Task: estimate the LDA+U result for Fe substituting for Sc in ScNbO4 [C2/m] (1 in 6).
Answer: total magnetic moment per cell 5 μB and highest spin magnetic moment among all atomic sites 4.127 μB

Task: estimate the PBEsol result for a neutral native antimony interstitial (Sb<sub>i</sub>) in LaMnO<sub>6</sub>Sb [P312, no. 149] (supercell size: 27 atoms).
Answer: total magnetic moment per cell 13.93 μB and highest spin magnetic moment among all atomic sites 3.758 μB

Task: estimate the LDA result for a bismuth-for-cadmium substitution (Bi<sub>Cd</sub>) (site 1 of 2) in Cd<sub>3</sub>MgTe<sub>4</sub> [Amm2, no. 38] (dopant: Bi, 8.33%) (remark: doubtful).
Answer: total magnetic moment per cell 0.337 μB and highest spin magnetic moment among all atomic sites 0.094 μB

Q: What does r2SCAN give for a bismuth-for-tellurium substitution (Bi<sub>Te</sub>) in F<sub>3</sub>KOTe [P2<sub>1</sub>, no. 4] (substitution level 1/4)?
A: The total magnetic moment per cell is 1 μB and the highest spin magnetic moment among all atomic sites is 0.891 μB.

Q: What does HLE17 give for Ba substituting for La in LaTaO4 [Cmc21] (1 in 4)?
A: The total magnetic moment per cell is 1 μB and the highest spin magnetic moment among all atomic sites is 0.523 μB.

Q: What does r2SCAN+rVV10 give for Sb substituting for Sn in CoB2SnO6 [R-3] (1 in 4)?
A: The total magnetic moment per cell is 11 μB and the highest spin magnetic moment among all atomic sites is 2.669 μB.

Task: estimate the HSE06+D3(BJ) result for a fluorine-for-sulfur substitution (F<sub>S</sub>) in MoSSe<sub>3</sub>W [R3m, no. 160] (substitution level 1/4) (remark: doubtful).
Answer: total magnetic moment per cell 1 μB and highest spin magnetic moment among all atomic sites 0.438 μB

Q: What does r2SCAN+rVV10 give for a neutral native nickel interstitial (Ni<sub>i</sub>) in INaNiO<sub>6</sub> [P312, no. 149] (supercell size: 27 atoms)?
A: The total magnetic moment per cell is 4 μB and the highest spin magnetic moment among all atomic sites is 0.920 μB.

Task: estimate the r2SCAN result for a gold-for-magnesium substitution (Au<sub>Mg</sub>) in MgTiF<sub>6</sub> (magnesium hexafluorotitanate) [Fm-3m, no. 225] (substitution level 1/8).
Answer: total magnetic moment per cell 1 μB and highest spin magnetic moment among all atomic sites 0.661 μB

Q: What does r2SCAN give for a neutral gallium monovacancy (V<sub>Ga</sub>) (next to 3 N and 1 P) in Al<sub>2</sub>Ga<sub>4</sub>N<sub>3</sub>P<sub>3</sub> [R3, no. 146] (supercell size: 24 atoms)?
A: The total magnetic moment per cell is 1 μB and the highest spin magnetic moment among all atomic sites is 0.235 μB.

Q: What does r2SCAN give for a neutral F vacancy in FeF2 [Pa-3] (24-atom cell)?
A: The total magnetic moment per cell is 31 μB and the highest spin magnetic moment among all atomic sites is 3.708 μB.

Q: What does AM05 give for a tin-for-aluminum substitution (Sn<sub>Al</sub>) (site 1 of 4) in Al<sub>2</sub>AsGaSb<sub>2</sub> [P3m1, no. 156] (substitution level 1/16) (remark: doubtful: the moment doesn't fit the electron count, so bands are partly filled on this k-mesh)?
A: The total magnetic moment per cell is 0.557 μB and the highest spin magnetic moment among all atomic sites is 0.091 μB.